Simulation summary

Crystal	Space group	System	Theory	Result
monoclinic hafnia	-	Ca-Al pair (CaHf–AlHf)	HSE06	defect magnetic moment μ in the q = -3 state 0 Bohr magnetons
alpha-Al2O3	R-3c	interstitial H next to interstitial O	HSE06	defect magnetic moment μ in the q = +2 state 1 Bohr magnetons; defect magnetic moment μ in the q = +1 state 0 Bohr magnetons; defect magnetic moment μ in the q = -1 state 0 Bohr magnetons
monoclinic ZrO2	P21/c	Mg on Zr's site next to Sc on Zr's site	HSE06	defect magnetic moment μ in the q = -1 state 0 Bohr magnetons; defect magnetic moment μ in the q = -3 state 0 Bohr magnetons